PET-OMAD-S (machine-learned potential) run on NbRh5 in Cmmm, (001)-plane biaxial strain: +2.4% finished: lowest optical phonon at the zone centre (negative if imaginary) = 121.1 cm⁻¹
AM05 run on Sc2RuNi in P4/mmm finished: lowest optical phonon at the zone centre (negative if imaginary) = 144.9 cm⁻¹